- [Fe(C2F3O2)(H2O)5]2+ in water, octahedral, sextet, ligand bound by 1 carboxyl O; ligand, in any protonation state: trifluoroacetate: B3LYP-D4/C-PCM with no outer waters O–H bond length for the most positively charged H 0.974 Å, E_ZPE 399.4 kJ mol⁻¹, number of atoms coordinated to Fe 6
- aqueous species YF4(OH)(H2O)2²⁻, pentagonal-bipyramidal environment, total spin 0: B3LYP-D4/C-PCM with no outer waters O–H bond length for the most positively charged H 0.969 Å, E_ZPE 168.8 kJ mol⁻¹, number of atoms coordinated to Y 7
- aqueous-phase [Zn(C4H5NO4)(H2O)3], octahedral, singlet, ligand bound by 1 amine N and 2 carboxyl O; ligand, in any protonation state: L-aspartate: B3LYP-D4/C-PCM with no outer waters O–H bond length for the most positively charged H 0.971 Å, E_ZPE 456.4 kJ mol⁻¹, number of atoms coordinated to Zn 6
- [Ni(C3H4N2)2(H2O)4]2+ in water, octahedral, triplet, ligand bound by 2 ring N, protonated at ring N ×2; ligand, in any protonation state: imidazole: B3LYP-D4/C-PCM with no outer waters O–H bond length for the most positively charged H 0.971 Å, E_ZPE 644.7 kJ mol⁻¹, number of atoms coordinated to Ni 6
- aqueous-phase [Fe(H3SiO4)2(H2O)4]+, octahedral, sextet, ligand bound by 2 O, protonated at O ×6; ligand, in any protonation state: silicate: B3LYP-D4/C-PCM with no outer waters O–H bond length for the most positively charged H 0.972 Å, E_ZPE 513.8 kJ mol⁻¹, number of atoms coordinated to Fe 6
- aqueous [MoO3(C2H3O2)2(H2O)]²⁻, distorted octahedral, singlet, ligand bound by 2 carboxyl O; ligand, in any protonation state: acetate: B3LYP-D4/C-PCM with no outer waters O–H bond length for the most positively charged H 1.000 Å, E_ZPE 356.3 kJ mol⁻¹, number of atoms coordinated to Mo 6
- aqueous species Sn(C2H3O2)(OH)5²⁻, octahedral, singlet, ligand bound by 1 carboxyl O; ligand, in any protonation state: acetate: B3LYP-D4/C-PCM with no outer waters O–H bond length for the most positively charged H 0.969 Å, E_ZPE 299.3 kJ mol⁻¹, number of atoms coordinated to Sn 6
- [Au(C5H7O2)(H2O)3]2+ in water, square planar, singlet, ligand bound by 1 C; ligand, in any protonation state: acetylacetonate: B3LYP-D4/C-PCM with no outer waters (remark: a structure keeps a stray imaginary mode) O–H bond length for the most positively charged H 0.978 Å, E_ZPE 495.5 kJ mol⁻¹, number of atoms coordinated to Au 4
- aqueous [Al(H3SiO4)(H2O)5]²⁺, octahedral, singlet, ligand bound by 1 O, protonated at O ×3; ligand, in any protonation state: silicate: B3LYP-D4/C-PCM with no outer waters O–H bond length for the most positively charged H 0.972 Å, E_ZPE 462.2 kJ mol⁻¹, number of atoms coordinated to Al 6
- [GaCl(H2O)5]2+ in water, octahedral coordination, spin singlet: B3LYP-D4/C-PCM with no outer waters O–H bond length for the most positively charged H 0.974 Å, E_ZPE 334.7 kJ mol⁻¹, number of atoms coordinated to Ga 6
- [RuF(H2O)5]3+ cation in aqueous media, octahedral structure, 2S + 1 = 3: B3LYP-D4/C-PCM with no outer waters O–H bond length for the most positively charged H 0.978 Å, E_ZPE 355.6 kJ mol⁻¹, number of atoms coordinated to Ru 6
- aqueous [SiO2(C6H4NO2)(OH)]²⁻, distorted tetrahedral, singlet, ligand bound by 1 ring N; ligand, in any protonation state: picolinate: B3LYP-D4/C-PCM with no outer waters O–H bond length for the most positively charged H 0.982 Å, E_ZPE 302.0 kJ mol⁻¹, number of atoms coordinated to Si 4